| Compound | Space group | Case | Theory | Remark | Result |
|---|---|---|---|---|---|
| Σ29 (520)[001] symmetric tilt grain boundary in bcc Mo | - | - | PBEsol | the same calculation in r2SCAN missed its lab check | grain boundary energy 2.133 J m-2 |
| H_i near the interfaces of Hf$_{0.5}$Zr$_{0.5}$O$_{2}$ with a SiO$_{2}$ interlayer on Si(001) | - | 6.5 Å from interface 1 into the Si, upper Si(001)–SiO$_{2}$ interface, q = +1: bonded to 2 Si, q = -1: bonded to 1 Si | HSE06 | one site in one model | net magnetic moment (spin only) in charge state -1 0.00 Bohr magnetons; shortest interatomic distance from the H atom to a bonded neighbour, Si, charge state -1 1.723 Å; IAO-based partial atomic charge on H at total charge -1 -0.25 e |
| OH-terminated α-cristobalite SiO$_{2}$(101) bearing 4.9 single Si–OH groups per square nanometer | - | N atom (in C4H14HfN3; bonded to 2 H and Hf; accepting an H bond from O) of the adsorbed product of the step O-Hf(C5H5)(NMe2)2* + NH3 → O-Hf(NH2)(NMe2)2* + CpH (earlier: HfCp(NMe2)3 binds at O-H and loses NMe2 as HNMe2), θ = 0.61 nm⁻² | r²SCAN on r²SCAN+rVV10 geometries | the product may have lower forms | ground-state partial charge on N from Bader analysis -1.41 e; Bader charge on N in the core-hole state, including the charge of the hole -1.26 e; screening electrons gained by the adsorbate with the core hole (Bader count, which overstates charge transfer) 0.15 |
| Mo-substitutional Pd in freestanding ML 2H-MoTe$_{2}$ | - | - | HSE06 | the defect holds the carrier little better than the perfect sheet does; such values missed their lab check | (-1/-2) thermodynamic transition level above the valence band edge 1.73 eV; (-1/-2) thermodynamic transition level below the conduction band edge -0.16 eV; (-1/-2) charge transition level relative to the vacuum level -3.49 eV |
| a free-standing (101) film of 8 cation layers cut from polar orthorhombic (Pca21) Hf0.5Zr0.5O2 | - | polar axis c, Hf and Zr in alternate planes, with 2 H2O taken up on each face and 1 × (H⁺ taken off on the positive face and H⁺ added on the negative face) per 37 Å² cell | LDA on r²SCAN+rVV10 geometries | not checked against measurements; sensitive to the arrangement of H | vacuum level on the side the polarization points toward minus that on the opposite side 1.14 eV |
| Ga$_{2}$O$_{3}$ in the amorphous phase | - | Ga atom (neighbours O at 1.91, 1.92, 1.99 and 2.16 Å; nearest metal Ga at 2.98 Å; 2.01 Å from the defect) with the most spin in its sphere at an O vacancy holding one H (charge 0; as H on metal; the missing O was bonded to 3 Ga; nearest metals Ga at 1.9 Å, Ga at 2.0 Å, Ga at 2.4 Å, Ga at 3.4 Å and Ga at 3.6 Å) | LAK on r²SCAN geometries | not checked against measurements; a learned potential made the glass; it may ionize in a larger cell; the isotropic part lacks core polarization; this form is never the stable one in HSE06 | ⁶⁹Ga isotropic hyperfine coupling constant 4550 MHz; smallest-magnitude principal value of the ⁶⁹Ga hyperfine tensor 4496 MHz; principal value of A(⁶⁹Ga) with the second-largest magnitude 4499 MHz; ⁶⁹Ga hyperfine tensor eigenvalue of greatest magnitude 4656 MHz |
| GaInZnO$_{4}$ | #160 | H substituting for O (H$_\text{O}$), ordered crystal model, O site in a 1 Ga/3 Zn coordination shell, defect charge q = +1, N$_{def}$ = 1×10^20 cm^-3, phonon-electron scattering omitted | PBEsol (partly with r²SCAN force constants) + T-matrix and Boltzmann transport | the same calculation in r2SCAN missed its lab check on dopants that give free carriers; the real, disordered material conducts heat much less well | mode-averaged phonon scattering rate at 0.5 THz due solely to defect-induced mass disorder 0.00029 ns⁻¹; mode-averaged phonon scattering rate at 1 THz due solely to defect-induced mass disorder 0.0045 ns⁻¹; mode-averaged phonon scattering rate at 1.5 THz due solely to defect-induced mass disorder 0.022 ns⁻¹; mode-averaged phonon scattering rate at 2 THz due solely to defect-induced mass disorder 0.074 ns⁻¹; mode-averaged phonon scattering rate at 3 THz due solely to defect-induced mass disorder 0.72 ns⁻¹; mode-averaged phonon scattering rate at 4 THz due solely to defect-induced mass disorder 0.93 ns⁻¹ |
| PdYGe | #44 | r2SCAN cell and atomic positions, with b > c > a | r²SCAN + Boltzmann transport with a constant relaxation time | this method missed its lab check on Hall coefficients for a constant mean free path; so anisotropic that a polycrystal's value can lie far from the mean | normal Hall coefficient at 295 K (low field along a, negative for n-type conduction) 6.08 ×10⁻¹⁰ m³/C; initial slope dρ_H/dB of the ordinary Hall resistivity for B ∥ b at 295 K (negative if electron-like) 14.6 ×10⁻¹⁰ m³/C; ordinary weak-field Hall coefficient at 295 K with the field along the c axis (negative for electron-like carriers) 10.6 ×10⁻¹⁰ m³/C; direction-averaged ordinary low-field Hall coefficient R$_{H}$ at 295 K (negative for electrons) 10.4 ×10⁻¹⁰ m³/C |
| gas-phase reaction Ru(EtCp)2 → Ru(cyclo[C(CH2)CHCHCHCH])(EtCp) + CH3 | - | - | optB88-vdW//PBE0-D3(BJ) | not checked against measurements | reaction enthalpy Δ$_{r}$H at T = 298 K 312.4 kJ/mol |
| the aqueous cleavage of the Si-Ge bond of Si(GeH3)(OH)2-GeH3 (a cluster model of SiGe) by HF2⁻ with NH4⁺ | - | 3 further explicit waters, etchant at 1 mol/L, its parts already together, associative path | ωB97M-V/SMD//B3LYP-D4 | this method missed its lab check; the change with temperature is unreliable; ωB97M-V's barriers for Ge and SiGe are far above those from measured etch rates | Gibbs free energy barrier at 80 °C (largest rise from the reactants or any preceding minimum) 53.5 kJ/mol; log₁₀(k$_{TST}$/s⁻¹) per bond (80 °C, [preassociated etchant] = 1 M) 5.0 |
| Pbcn-phase Hf$_{0.5}$Zr$_{0.5}$O$_{2}$ with Ga and Ta substituting 6.25% and 6.25% of the cations, respectively | - | fully relaxed Hf$_{14}$Zr$_{14}$Ga$_{2}$Ta$_{2}$O$_{64}$ supercell, one special quasi-random structure | PBEsol | not checked against measurements | energy above the polar orthorhombic phase (Pca2_1) 54.0 meV per formula unit |
| SiH$_{4}$ on beta-Si$_{3}$N$_{4}$ (10-10) having 4.5 NH$_{2}$/nm² plus 4.5 NH/nm² | - | intact molecule, surface coverage 0.76 nm^-2 | r²SCAN+rVV10 | - | energy cost of deforming the surface to its adsorbed geometry 0.01 eV; adsorbate distortion energy 0.01 eV; interaction energy of the strained adsorbate and surface in the distortion/interaction analysis -0.31 eV; nonlocal correlation contribution to the adsorption energy (dispersion) -0.18 eV; ΔE$_{ZPE}$ on adsorption 0.04 eV; highest-frequency harmonic mode of the adsorbate 2263 1/cm |
| reaction Rh(Me-amd)(CO)2(g) + 2 SiH2I2(g) → RhSi(s) + SiI4(g) + CH3CHNCH3(g) + HCN(g) + 2 CO(g) + 5/2 H2(g) | - | Me-amd: N,N'-dimethylacetamidinate | optB88-vdW//rev-vdW-DF2 | this method missed its lab check, putting depositions too far uphill | ΔE$_{rxn}$ (electronic) 1.29 eV; reaction Gibbs energy at 200 °C with all gaseous species at partial pressures of 1 bar -1.78 eV; reaction Gibbs energy at 300 °C with all gaseous species at partial pressures of 1 bar -2.34 eV; reaction Gibbs energy at 400 °C with all gaseous species at partial pressures of 1 bar -2.89 eV |
| aqueous-phase [Ge(C$_{2}$H$_{4}$NO$_{2}$)(OH)$_{4}$]− | - | octahedral, singlet, ligand bound by 1 amine N and 1 carboxyl O; ligand, in any protonation state: glycinate | B3LYP-D4/C-PCM with no outer waters | - | largest harmonic wavenumber 3810 1/cm |
| gaseous CdBr2 | - | name: cadmium dibromide | ωB97M-V//ωB97X-D3(BJ) | - | cation relaxation energy (E$_{relaxed}$ − E$_{neutral}$ geometry) -0.15 eV; energy change of the anion on relaxation from the neutral geometry -0.92 eV |
| initially clean monoclinic HfO$_{2}$(-111) with 1.5 × 10¹⁴ O atoms per cm² replaced, each by 2 F atoms | - | reaction O(surface) + 2 HF(g) → 2 F(surface) + H2O(g), 1.31 nm² surface cell | r²SCAN+rVV10 | not checked against measurements | cumulative average reaction energy up to this coverage, starting from zero -2.63 eV; coverage-averaged reaction energy, 0.8 nm⁻² → this coverage -2.56 eV |